Task: estimate the HSE06 ΔSCF on r²SCAN+rVV10 geometries result for a surface Zn atom (bonded to 3 O, and to N of the adsorbate; 1.2 Å below the adsorbate-free surface's top heavy atom; one of 2 alike) beside intact adsorbed SiMe2(NMe2)2 on (0001) face of wurtzite-structure ZnO after hydroxylation, carrying 5.6 OH bridges per nm² (adsorption density 0.92 nm⁻²) (remark: its lab check passed, but had no case like this; the slab has an unscreened polarization field; the slab's own field lowers the top's lines by roughly 0.2 eV against the substrate's; a bond of the surface opens).
Answer: Zn 2p3/2 relative binding energy (substrate line set to zero) 0.24 eV

Task: estimate the HSE06 ΔSCF on r²SCAN+rVV10 geometries result for a Zn atom (in C2H5Zn; bonded to C, and to C of the surface) of the adsorbed product of the step C-H* + ZnEt2 → C-ZnEt* + C2H6 on diamond(111), with one H on each top C atom (coverage 1.14 per nm²) (remark: not checked against measurements; the product may have lower forms).
Answer: ΔBE of Zn 2p3/2 vs. 2-fold C-coordinated Zn in gas-phase Zn(C2H5)2 -2.06 eV

Task: estimate the PBEsol ΔSCF on r²SCAN+rVV10 geometries result for a Zn atom (bonded to 3 Pt of the surface) of the adsorbed product of the step ZnEt* → Zn* + Et* (earlier: ZnEt2 dissociates at its bond to Et) on bare Pt(111) slab (adsorption density 0.94 nm⁻²) (remark: not checked against measurements; the program warned about the relaxation's electronic state; the product may have lower forms).
Answer: work-function-corrected Zn 2p3/2 core-level shift relative to Zn bonded to 2 C in gaseous ZnEt2 (adsorbate-free surface Φ added) -1.62 eV

Task: estimate the r²SCAN ΔSCF on r²SCAN+rVV10 geometries result for a Zn atom (in HOZn; bonded to O, and to 3 O of the surface) of the adsorbed product of the step O-ZnEt* + H2O → O-Zn(OH)* + C2H6 (earlier: ZnEt2 binds at O-H and loses Et as C2H6) on hydroxylated β-Ga2O3(010) surface with 5.8 terminal and 5.8 bridging OH groups per nm² (adsorption density 0.73 nm⁻²) (remark: not checked against measurements; the product may have lower forms).
Answer: ΔBE of Zn 2p3/2 vs. 2-fold C-coordinated Zn in gas-phase Zn(C2H5)2 -1.21 eV, initial-state part of the Zn 2p3/2 shift (relative to Zn bonded to 2 C in gaseous ZnEt2) -0.93 eV and final-state (screening) part of the Zn 2p3/2 shift (relative to Zn bonded to 2 C in gaseous ZnEt2) -0.28 eV